According to hybrid DFT (HSE06), the N_As-O_As complex in cubic gallium arsenide (charge 0, spin 1/2, about Cs symmetry, nucleus: As with 4 Ga at 2.45 to 2.46 Å, 6.28 Å from the atom with the most spin, mean of 2 alike) (remark: this charge is never the stable one; the isotropic part lacks core polarization; in a test radical the isotropic part was over 25% off the all-electron value) has a ⁷⁵As isotropic hyperfine coupling constant a_iso of 37.4 MHz and a ⁷⁵As anisotropic HFCC (A∥ − A_iso)/2 of 5.09 MHz.